Compound  Space group  System  Method  Remark  Result
intermetallic ZrTaIr₆  P4/mmm, no. 123  neutral Ir(Zr) defect, 32-atom cell, from the pure elements  MACE-MPA-0 (machine-learned potential)  -  formation enthalpy 3.58 eV
niobium cobalt telluride NbCoTe₂  P3m1, no. 156  isolated sheet, 1 layer  HSE03  doubtful  E_vac − E_VBM 5.19 eV
BaIrRhSi2  I-4m2  (100) surface, 6.1 Å film  BEEF-vdW  doubtful: it includes the strain energy of another functional's geometry  surface formation energy 1.33 J m⁻²
PbSnSSe  R3m  (11-20) surface, 4.2 Å film  HSE  doubtful: the cells may differ in a second way, such as a distortion that only some of them made, so their differences needn't come from the stated change  surface formation energy 0.11 J m⁻²